Computed values

r²SCAN-D4//ωB97X-D3(BJ) gives the homogeneous gas-phase protolytic reaction between TiBr₂I₂ and HI producing TiBrI₃ and HBr (remark: the same calculation in ωB97M-V missed its lab check on activation energies) a ΔH‡ (298 K, singlet path, vs. separated reactants) of 50.4 kJ/mol.

ωB97M-V//ωB97X-D3(BJ) predicts that the protolysis of Al(CH₃CH(CH₃)O)(CH₃)₂ by PH₃ in the gas phase, giving Al(CH₃)₂(PH₂) and CH₃CH(CH₃)OH (remark: this method missed its lab check on activation energies; the saddle lies below the separated products) has a ΔH‡ (298 K, singlet path, vs. separated reactants) of 71.6 kJ/mol.

PBE0-D3(BJ)//ωB97X-D3(BJ) predicts that the gas-phase silylation Sc(Me-amd)3 + SiH4 → Sc(Me-amd)2(SiH3) + HMe-amd (HMe-amd: N,N'-dimethylacetamidine, Me-amd: N,N'-dimethylacetamidinate) (remark: not checked against measurements; the saddle lies below the separated products) has a ΔH‡ (298 K, singlet path, vs. separated reactants) of 79.2 kJ/mol.

ωB97M-V//ωB97X-D3(BJ) gives the gas-phase ligand exchange MoCp2Cl2 + Al(CH3)3 → Mo(CH3)Cp2Cl + Al(CH3)2Cl (remark: not checked against measurements; spin-contaminated; a far lower saddle may exist) a ΔH‡ (298 K, singlet path, vs. separated reactants) of 23.1 kJ/mol.

PBE0-D3(BJ)//ωB97X-D3(BJ) predicts that the gas-phase abstraction Pt(CH3)2(cod) + O → Pt(cyclo[CH2CH2CHCHCH2CHCHCH])(CH3)2 + OH (cod: 1,5-cyclooctadiene) (remark: the same calculation in ωB97M-V missed its lab check on activation energies) has an enthalpic barrier at 298 K from infinitely separated reactants along the triplet reaction path of -41.9 kJ/mol.

PW6B95-D3(BJ)//ωB97X-D3(BJ) gives the homogeneous gas-phase protolytic reaction between SiH₂ClOH and H₂O producing SiH₂(OH)₂ and HCl (remark: the same calculation in ωB97M-V missed its lab check on activation energies) a ΔH‡ (298 K, singlet path, vs. separated reactants) of 62.7 kJ/mol.

ωB97M-V//ωB97X-D3(BJ) predicts that the abstraction reaction ScCl₃ + GeH₃ → ScCl₂ + GeH₃Cl in the gas phase (remark: this method missed its lab check on activation energies; the saddle lies below the separated products) has a ΔH‡(298 K) relative to separated reactants on the doublet surface of 5.6 kJ/mol.

ωB97M-V//ωB97X-D3(BJ) predicts that Ir(CH₂CHCH₂)(CO)₂ + CH₃CH₂I → Ir(CH₂CHCH₂)(C₂H₅)I(CO)₂ (gas phase, oxidative addition) (remark: this method missed its lab check on activation energies; backside and radical paths weren't searched) has a ΔH‡ (298 K, singlet path, vs. separated reactants) of 139.5 kJ/mol.